{"formula": "H2O2-induced oxidation in water of the Ga–P linkage in a Ga(OH)2(H2O)–PH2 cluster representing GaP", "case": "alternative path (not the lowest found) via multi-step oxidation, 3 extra explicit waters, 1 M etchant", "xc": "PBE0-D3(BJ)/SMD//B3LYP-D4", "remark": "this method missed its lab check; the metal has fewer neighbors than in many solids, so may react far more easily than its film; the metal may hold too few waters; ωB97M-V's barriers on metals are below measured ones", "ΔG‡ at 25 °C (maximum rise in G from the reactants or any prior minimum) [kJ/mol]": 102.5}
{"formula": "Ni(MeCp)2 adsorbed on hydroxylated α-Al2O3(0001), with 15.3 bridging OH per nm²", "case": "molecular adsorbate, areal density 0.73 nm⁻²", "xc": "r2SCAN+rVV10", "shortest non-bonded adsorbate H to surface O distance [Å]": 2.21, "largest change in d(Ni–C) from the free to the adsorbed molecule [Å]": 0.015}
{"formula": "low-density a-InGaZnO4 model with ρ = 5.53 g·cm⁻³", "case": "O atom (bonded to 4 In at 2.16 to 2.41 Å), pristine, quenched model 2", "xc": "LAK on r2SCAN geometries", "remark": "such values missed their lab check; a learned potential made the glass", "¹⁷O NMR quadrupolar coupling parameter C_Q [MHz]": -1.64}
{"formula": "bixbyite indium oxide", "sg": "Ia-3, No. 206", "case": "fluorine-on-oxygen substitution, charge +1, atom: O with 4 In at 2.17 to 2.24 Å and 1 F at 2.76 Å, 2.8 Å from the defect", "xc": "HSE06 ΔSCF on r2SCAN geometries", "remark": "such values missed their lab check", "ΔE_B(O 1s) relative to the perfect crystal [eV]": 0.61}
{"formula": "gas-phase dissociative electron attachment e⁻ + Hhfac → CF3C(OH)CHCO⁻ (rearranged) + CF3", "case": "parent molecule: hexafluoroacetylacetone (enol)", "xc": "ωB97M-V//ωB97X-D3(BJ)", "remark": "not checked against measurements", "thermochemical threshold at 0 K [eV]": 0.27}
{"formula": "clean ruthenium (0001) surface", "case": "reaction MoO2Br2 → MoO2Br* + Br*, slab cell with a surface area of 1.01 nm²", "xc": "rev-vdW-DF2//r2SCAN+rVV10", "remark": "not checked against measurements", "reaction energy with the products still adsorbed, referenced to the separated reactants [eV]": -3.76}
{"formula": "Y/1H-MoS2 free-standing monolayer with a four-S vacancy cluster made of two adjacent empty columns (one Y atom)", "xc": "RPBE on r2SCAN+rVV10 geometries", "remark": "the same calculation in r2SCAN+rVV10 missed its lab check", "energy of the transition state for crossing the sheet, with the free atom as zero [eV]": -1.73, "E_TS for penetration vs. adatom on the pristine sheet [eV]": 0.07}
{"formula": "clean (10-10) surface of GaN", "case": "S atom (in C2H5S; bonded to C, and to Ga of the surface) of reacted EtSH (split into C2H5S (on Ga) and H (on N)), adsorbate coverage of 1.01 per nm²", "xc": "r2SCAN ΔSCF on r2SCAN+rVV10 geometries", "remark": "its lab check passed, but had no case like this; other products may be lower", "S 2p3/2 binding energy (referenced to the vacuum level of the adsorbate-free surface, calibrated to one measured line) [eV]": 166.51}
{"formula": "silicon", "case": "aluminum interstitial defect, net magnetization 1 μB (q = +2), 0 μB (q = +1)", "xc": "HISS", "remark": "such values missed their lab check", "emission FWHM at 0 K for electron capture in charge state +2 [eV]": 0.05, "PL FWHM (0 K, hole capture, initial charge +1) [eV]": 0.05}
{"formula": "splitting of surface-bound NO into adsorbed nitrogen and oxygen atoms on Ir(111)", "xc": "r2SCAN+rVV10//rev-vdW-DF2", "remark": "not checked against measurements", "reaction energy for separately adsorbed reactants and products [eV]": -1.25}
{"formula": "amorphous SiO2 with 4.1 OH per nm²", "case": "band of the Si-O stretch of O bonded to Hf and Si (the higher in wavenumber of 2 such; one mode per cell) at the reacting site after the step O-H* + O-Hf(NEtMe)3* → (O)2Hf(NEtMe)2* + HNEtMe (earlier: Hf(NEtMe)4 binds at O-H and loses NEtMe as HNEtMe), 1.5 nm² cell", "xc": "r2SCAN+rVV10", "remark": "not checked against measurements; one small patch, and a learned potential made the glass; the product may have lower forms", "IR band intensity per simulation cell (electric field along the surface normal) [km/mol]": 160}
{"formula": "gas-phase TS for protolytic formation of TiBr3I from TiBr4 and HI with release of HBr", "case": "reaction path with 2S+1 = 1", "xc": "ωB97X-D3(BJ)", "incipient H–Br bond distance [Å]": 1.73, "BO_Mayer(H–Br) of the forming bond": 0.39}